First-principles data

r2SCAN+U gives Fr3WF8 (space group I-42m) a sizes of spin moments (with spin-orbit coupling, W) of 0.51 μB and a net spin moment (with spin-orbit coupling) of 0.99 μB per formula unit.